First-principles data

We ran G0W0@r2SCAN + r2SCAN relaxation energies on Be on Ta's site in B-Ta2O5 (space group C2/c) (remark: the host's gap is unsure; the carriers probably lie mostly on the host's atoms; not converged with the cell's size; not checked against measurements) and found that its (2+/+) CTL above the VBM is 0.83 eV.